First-principles data

Q: What does r2SCAN+U give for AlCrSnO6 (aluminum chromium tin oxide) (#102)?
A: The first moment of the normalized phonon density of states is 416 cm-1, the first-moment Debye temperature is 797 K, the largest phonon band gap is 22 cm-1, the zero-point vibrational energy is 77.3 meV atom⁻¹ and the isochoric specific heat capacity (298 K) is 0.544 J g⁻¹ K⁻¹.